First-principles data

formula  space group  case  method  lowest q = 0 optical phonon frequency ν_opt (minus sign if imaginary) [1/cm]
IrN2  Pnnm, orthorhombic  -  r2SCAN  169.6
Zr2AgIn  P4/mmm, tetragonal  -  HISS  96.10
BaRhAsO6  P312  on the lattice of BaRhSbO6  HSE06  73.34
Sc3Se2S  Immm, orthorhombic  +1% uniaxial strain parallel to [001]  SevenNet-0 (machine-learned potential)  76.24